First-principles data

Calculations on rhombohedral ordered GaP0.6Sb0.4 in R3m (+1.6% uniaxial strain along [11-20]) with SevenNet-0 (machine-learned potential) (remark: without LO-TO splitting) yield an ω_max(Γ) of 340 cm⁻¹.
Calculations on Ba2MgCd3Ge4 in C222 (+1% biaxial strain in the (001) plane, other dimensions held) with r2SCAN (remark: without LO-TO splitting) yield an ω_max(Γ) of 232 cm⁻¹.
Calculations on cubic PdMn7 in Im-3m with PET-OMat-S (machine-learned potential) (remark: without LO-TO splitting) yield an ω_max(Γ) of 265 cm⁻¹.
With PET-OMat-S (machine-learned potential), we obtain for rhombohedral Ga7NAs6 in R3m (remark: without LO-TO splitting) an ω_max(Γ) of 549 cm⁻¹.
Calculations on tetragonal AlAgHg2Te4 in I-42m with PET-OMAD-S (machine-learned potential) (remark: without LO-TO splitting) yield an ω_max(Γ) of 292 cm⁻¹.
Calculations on ZnCd3SeTe3 in Pmm2 with PBEsol (remark: without LO-TO splitting) yield an ω_max(Γ) of 184 cm⁻¹.
With PET-OMAD-S (machine-learned potential), we obtain for trigonal ordered Na0.5Li0.5TaS2 in P-3m1 (remark: without LO-TO splitting) an ω_max(Γ) of 376 cm⁻¹.
With PBEsol, we obtain for Hf3TiIr4 in Imm2 (-1% biaxial strain in the (100) plane) (remark: without LO-TO splitting) an ω_max(Γ) of 237 cm⁻¹.